Calculated properties

Crystal  Symmetry  Method  Result
tetragonal HoCr$_4$Al$_8$  I4/mmm, tetragonal  r2SCAN  mean atoms-in-molecules (AIM) basin volume for Ho 17.0 Å3; mean atoms-in-molecules (AIM) basin volume for Cr 16.8 Å3; mean atoms-in-molecules (AIM) basin volume for Al 15.7 Å3
triclinic C$_{28}$H$_{28}$Br$_2$N$_2$O$_{12}$  P$\bar{1}$, triclinic  HSE06  theoretical min. direct gap 3.16 eV; theoretical E$_g$ (with SOC) 3.07 eV